formula, symmetry, theory, remark, result
KFeO3, Pm-3m, PET-OMat-S (machine-learned potential), -, wavenumber of the lowest-lying optical phonon at the Brillouin zone centre (negative if imaginary) 202.0 cm-1
Cd4SnSe2Te3, R3m, DFT (LDA), doubtful: it includes the strain energy of another functional's geometry, formation enthalpy -0.32 eV/atom